compound & system & functional & remark & elastic constant C44 [GPa] & elastic constant C55 [GPa] & elastic constant C66 [GPa] \\
\hline
polar orthorhombic (Pca21) HfO2 with La on 12.5% of the cation sites and compensating vacancies on 3.12% of the O sites, with the dopants filling adjacent cation planes in turn, normal to the polar phase's a axis & stress-free, Hf28La4O62 cell, single domain, axis 1 the long one and 3 along the polarization as counted from fluorite & HSE & not checked against measurements & 77 & 71 & 96 \\
HfO$_{2}$:(Ba,Ta) in the polar Pca2₁ phase, on 6.25% and 12.5% of cation sites respectively & mechanically free, single Hf$_{26}$Ta$_{4}$Ba$_{2}$O$_{64}$ SQS, monodomain, long axis as 1, polarization as 3, sign of P taken from the fluorite reference & DFT-LDA & not checked against measurements & 90 & 89 & 118 \\
polar orthorhombic (Pca21) HfO2 with Nd on 6.25% of the cation sites and compensating vacancies on 1.56% of the O sites & (001) film at 0% biaxial strain, one quasi-random Hf30Nd2O63 cell, single domain, axis 1 the long one and 3 along the polarization as counted from fluorite & r2SCAN+rVV10 & not checked against measurements & 92 & 85 & 122 \\
polar orthorhombic (Pca21) Hf$_{0.5}$Zr$_{0.5}$O$_{2}$ with Al on 6.25% of the cation sites and Cl on 3.12% of the anion sites & mechanically free, single Hf$_{15}$Zr$_{15}$Al$_{2}$O$_{62}$Cl$_{2}$ SQS, monodomain, long axis as 1, polarization as 3, sign of P taken from the fluorite reference & r2SCAN+rVV10 & not checked against measurements & 87 & 67 & 110 \\
polar orthorhombic (Pca21) Hf0.5Zr0.5O2 with Al on 6.25% of the cation sites and F on 3.12% of the anion sites & stress-free, one quasi-random Hf15Zr15Al2O62F2 cell, single domain, axis 1 the long one and 3 along the polarization as counted from fluorite & DFT-LDA & not checked against measurements & 85 & 85 & 120 \\
ZrO$_{2}$:(Ca,Mo) in the polar Pca2₁ phase, on 6.25% and 6.25% of cation sites respectively & mechanically free, single Zr$_{28}$Ca$_{2}$Mo$_{2}$O$_{64}$ SQS, monodomain, long axis as 1, polarization as 3, sign of P taken from the fluorite reference & r²SCAN & not checked against measurements & 76 & 64 & 102 \\
vacancy-compensated, anion-doped Pca2₁ Hf$_{0.5}$Zr$_{0.5}$O$_{2}$ with C on 3.12% of anion sites and 3.12% of O sites empty & mechanically free, single Hf$_{16}$Zr$_{16}$C$_{2}$O$_{60}$ SQS, monodomain, long axis as 1, polarization as 3, sign of P taken from the fluorite reference & DFT-LDA & not checked against measurements & 75 & 80 & 111 \\
Pca2₁ ZrO$_{2}$ with 6.25% Ca on cation sites, compensated by vacancies on 3.12% of O sites & (001)-oriented film, ε = 0% (biaxial), one Zr$_{30}$Ca$_{2}$O$_{62}$ special quasirandom structure, monodomain, x1 along the long cell axis, x3 along P referenced to fluorite & r²SCAN & not checked against measurements; the polar phase is strongly distorted & 70 & 60 & 81 \\
Pca2₁ Hf$_{0.75}$Zr$_{0.25}$O$_{2}$ with 12.5% Gd on cation sites, compensated by vacancies on 3.12% of O sites & mechanically free, single Hf$_{21}$Zr$_{7}$Gd$_{4}$O$_{62}$ SQS, monodomain, long axis as 1, polarization as 3, sign of P taken from the fluorite reference & GGA-PBEsol & not checked against measurements & 72 & 57 & 96 \\
Pca2₁ HfO$_{2}$ with 6.25% Ho on cation sites, compensated by vacancies on 1.56% of O sites & mechanically free, single Hf$_{30}$Ho$_{2}$O$_{63}$ SQS, monodomain, long axis as 1, polarization as 3, sign of P taken from the fluorite reference & r2SCAN+rVV10 & not checked against measurements & 92 & 87 & 126 \\
Hf$_{0.5}$Zr$_{0.5}$O$_{2}$:(Sr,Ta) in the polar Pca2₁ phase, on 6.25% and 12.5% of cation sites respectively & mechanically free, single Hf$_{13}$Zr$_{13}$Ta$_{4}$Sr$_{2}$O$_{64}$ SQS, monodomain, long axis as 1, polarization as 3, sign of P taken from the fluorite reference & r²SCAN & not checked against measurements & 79 & 67 & 104 \\
Pca2₁ HfO$_{2}$ with 18.8% Ho on cation sites, compensated by vacancies on 4.69% of O sites & mechanically free, single Hf$_{26}$Ho$_{6}$O$_{61}$ SQS, monodomain, long axis as 1, polarization as 3, sign of P taken from the fluorite reference & r2SCAN+rVV10 & not checked against measurements; the polar phase is strongly distorted & 76 & 63 & 85 \\